A Zn atom (bonded to 4 O at 1.90 to 2.06 Å) (the lower in coupling of 2 such) in amorphous Ga-Zn oxide (Ga:Zn = 1:5) (defect-free, quenched sample 1) was studied in LAK on r²SCAN geometries (remark: such values missed their lab check; a learned potential made the glass), where its quadrupole coupling C_Q of ⁶⁷Zn equals -24.7 MHz. A Zn atom (bonded to 3 O at 1.83 to 1.90 Å) in amorphous multicomponent oxide with In, Ga and Zn cations in a mole ratio of 1:3:6 (pristine, quenched model 3) was studied in LAK on r²SCAN geometries (remark: such values missed their lab check; a learned potential made the glass), where its quadrupole coupling C_Q of ⁶⁷Zn equals 57.6 MHz. Within LAK on r²SCAN geometries, a Zn atom (bonded to 4 O; to 5 O without the defect; 2.26 Å from the defect) at an O vacancy holding one H (charge +1; as H on metal; the missing O was bonded to 2 In and 1 Zn; nearest metals In at 2.1 Å, In at 2.1 Å, Zn at 2.3 Å, Ga at 2.9 Å and Zn at 3.1 Å) in amorphous-phase InGaZnO4 (remark: such values missed their lab check; a learned potential made the glass; the structure isn't a minimum in HSE06) is found to have a quadrupole coupling C_Q of ⁶⁷Zn of -20.8 MHz. Within r2SCAN, a Zn atom (bonded to 5 O; to 4 O without the defect; 3.64 Å from the defect) at an O vacancy holding one H (charge +1; as H on metal; the missing O was bonded to 2 In and 2 Zn; nearest metals Zn at 1.8 Å, In at 2.2 Å, In at 2.4 Å, Zn at 2.6 Å and Zn at 3.0 Å) in amorphous indium-zinc oxide (1:3 In:Zn) (remark: such values missed their lab check; a learned potential made the glass) is found to have a quadrupole coupling C_Q of ⁶⁷Zn of -18.4 MHz and a field-gradient asymmetry η of 0.36.